Simulation summary

Q: What does r²SCAN + spin-orbit coupling give for ZnIn2SnAs4 (I-42m) (remark: The undoped crystal's own electrons and holes change the coefficient by 10 μV/K or more up to 10¹⁸ per cm³ at 300 K, up to 10¹⁹ at 600 K and up to 10¹⁹ at 900 K, and the second set's often at heavier doping and lower temperature too. Those values, of which some even have their sign reversed, hang on the gap, and on giving electrons and holes the same relaxation time. r2SCAN usually makes a gap too narrow. HSE06 gives these bands a gap of 0.49 eV)?
A: The relaxation-time-normalized electrical conductivity of the undoped crystal parallel to the a axis at 300 K is 0.066 ×10¹⁸ per Ω m s, the relaxation-time-normalized electrical conductivity of the undoped crystal parallel to the a axis at 600 K is 0.50 ×10¹⁸ per Ω m s, the relaxation-time-normalized electrical conductivity of the undoped crystal parallel to the a axis at 900 K is 1.2 ×10¹⁸ per Ω m s, the conductivity-to-relaxation-time ratio (undoped, c direction, 300 K) is 0.058 ×10¹⁸ per Ω m s, the conductivity-to-relaxation-time ratio (undoped, c direction, 600 K) is 0.44 ×10¹⁸ per Ω m s and the conductivity-to-relaxation-time ratio (undoped, c direction, 900 K) is 1.1 ×10¹⁸ per Ω m s.

Task: estimate the HSE06 + spin-orbit coupling result for CaGe3S4 (Cmcm).
Answer: σ/τ (undoped, 600 K) 8.7e-05 ×10¹⁸ per Ω m s and σ/τ (undoped, 900 K) 0.0060 ×10¹⁸ per Ω m s

Q: What does HSE06 + spin-orbit coupling give for CaCd2P2 (P-3m1)?
A: The relaxation-time-normalized electrical conductivity of the undoped crystal parallel to the a axis at 900 K is 0.00032 ×10¹⁸ per Ω m s and the conductivity-to-relaxation-time ratio (undoped, c direction, 900 K) is 0.00020 ×10¹⁸ per Ω m s.

Q: What does r²SCAN + spin-orbit coupling give for Cu2BeSiS4 (I-42m)?
A: The σ/τ (undoped, 900 K) is 0.00013 ×10¹⁸ per Ω m s.